Compound, Symmetry, Case, Functional, Remark, Result
TiF4 adsorbed on the Si-terminated C54-TiSi2(111) surface precovered with 8.8 Si atoms/nm², -, 1.36 nm² cell, rev-vdW-DF2, -, net Bader charge on the adsorbate -0.12 e; work function change on adsorption 0.34 eV; highest harmonic wavenumber of the adsorbate 752 cm-1
"h-BN monolayer, free-standing, with a 21.8° tilt grain boundary of 5- and 7-membered rings with like-atom N-N bonds, and one Mg atom", -, -, HSE06+rVV10 on r2SCAN+rVV10 geometries, the same calculation in r2SCAN+rVV10 missed its lab check, "binding energy (at its deepest site, against the free atom, positive if bound) 0.04 eV; energy relative to an adatom on the pristine sheet (at its deepest site) 0.12 eV"
erbium-doped tetragonal HfO2 (space group P42/nmc) with Er on 12.5% of its cation sites and compensating vacancies on 3.12% of its O sites, -, "stress-free, one quasi-random Hf28Er4O62 cell", r2SCAN, "not checked against measurements; the tetragonal cell is distorted, and is tetragonal only on average", shortest edge of the pseudocubic cell 5.111 Å; middle edge of the pseudocubic cell 5.113 Å; longest edge of the pseudocubic cell 5.143 Å
"3C-SiC:Bi (F-43m, 1.56% of C sites, [Bi] = 7.6×10²⁰ cm⁻³)", -, "periodic array of neutral dopants, at the undoped r2SCAN lattice, no spin-orbit coupling", TASK on r2SCAN geometries, the same calculation in HSE06 missed its lab check, calculated change in the band gap (undoped host with as many electrons in jellium) -0.023 eV; optical effective mass (undoped host with as many electrons in jellium) 0.321 m_e; unscreened plasma energy (undoped host with as many electrons in jellium) 1.80 eV
reaction Ru(tmm)(CO)3(g) + 2 N2H4(g) → Ru(s) + 2 C2H4(g) + 3 CO(g) + 3 H2(g) + 2 N2(g), -, tmm: trimethylenemethane, ωB97M-V with measured sublimation enthalpies, this method missed its lab check, reaction enthalpy at 298 K -0.36 eV
a 3-atom Ir cluster on bare TiC(100), -, unreacted with the surface, RPBE, the same calculation in r2SCAN+rVV10 missed its lab check, energy of the heaped or upright form less the flat-lying form 1.46 eV
one lithium atom on free-standing monolayer 1H-WSe2 with one tungsten vacancy, -, -, r2SCAN+rVV10, not checked against measurements; leaving the opening costs more, barrier to pass through the sheet from its deepest site 0.95 eV
Ge(111):H, -, "reaction Si2H6(g) + H* → Si2H5* + H2(g) (exchange with a surface group; the molecule's Si atom gives one of its own H atoms to the leaving group, and takes the surface's) at a surface Ge atom, 1.25 nm² cell", r2SCAN+rVV10, -, zero-point correction to the activation barrier (from the adsorbed state) -0.11 eV; zero-point correction to the transition-state energy (relative to the separated reactants) -0.09 eV; zero-point correction to the adsorption energy before reaction 0.02 eV; zero-point correction to the reaction energy (from the separated reactants to the separated products) -0.10 eV
cobalt-doped tetragonal HfO2 (space group P42/nmc) with Co on 3.12% of its cation sites and compensating vacancies on 1.56% of its O sites, -, "stress-free, one quasi-random Hf31CoO63 cell", r2SCAN+rVV10, -, density 10.389 g/cm³
a-SiO2 terminated by OH at an areal density of 4.1 nm⁻², -, "band of the C-H stretch of CH2 bonded to C and N (the higher in wavenumber of 2 such; one mode per cell) at the reacting site after the step O-H* + O-Hf(NEtMe)3* → (O)2Hf(NEtMe)2* + HNEtMe (earlier: Hf(NEtMe)4 binds at O-H and loses NEtMe as HNEtMe), 1.5 nm² cell", PBEsol, "such values missed their lab check in r2SCAN+rVV10; one small patch, and a learned potential made the glass; the product may have lower forms", harmonic wavenumber 2975 cm-1
amorphous indium gallium zinc oxide with an atomic ratio of In:Ga:Zn = 2:2:1, -, "In atom (bonded to 5 O; 3.54 Å from the defect) at interstitial H (charge +1; as a hydroxyl; nearest metals Ga at 2.4 Å, Zn at 2.6 Å, In at 2.7 Å, Ga at 2.8 Å and In at 2.9 Å)", HSE06 on r2SCAN geometries, "such values missed their lab check, which had only other elements; a learned potential made the glass", quadrupole coupling C_Q of ¹¹⁵In 342 MHz
surface reaction HCOOH_ads → CHOH_ads + O_ads on Ir(111) with 11.6 × 10¹⁴ cm⁻² of preadsorbed F, -, 1.03 nm² cell, RPBE//rev-vdW-DF2, any barrier to entering the layer is left out, energy of the transition state relative to the gas-phase reactant 1.25 eV
CoSi2, Fm-3m, antimony substituting for silicon, PBEsol, not checked against measurements, "formation energy relative to that of Sb's most stable site (extreme Co-rich limit, where a native defect costs no energy) 0.00 eV; formation energy relative to that of Sb's most stable site (extreme Si-rich limit, where a native defect costs no energy) 0.00 eV; formation energy relative to that of Sb's most stable site (chemical potentials midway between their two extremes) 0.00 eV"
OH-bearing a-Al2O3 + 3.6 HCl(ads)/nm² in a rearranged geometry, -, "removal of one surface atom as H2O(g), 1.11 nm² cell", RPBE//r2SCAN+rVV10, "not checked against measurements; a rebuilt layer, which a real surface needn't reach; an upper bound; one patch of a glass that a learned potential made", "removal energy (at the easiest site found, with any ligands taken from the surface) 0.59 eV"
gaseous IrO2Br, -, name: bromodioxoiridium, ωB97M-V//ωB97X-D3(BJ), not checked against measurements; spin-contaminated, anion vertical detachment energy 3.10 eV
the reaction 3 Mo(CO)6(g) + SiH4(g) → Mo3Si(s) + 18 CO(g) + 2 H2(g), -, -, rev-vdW-DF2, "this method missed its lab check, putting depositions too far uphill", electronic reaction energy 13.79 eV; reaction free energy with each gas at 1 bar (200 °C) 2.02 eV; reaction free energy with each gas at 1 bar (300 °C) -0.21 eV; reaction free energy with each gas at 1 bar (400 °C) -2.42 eV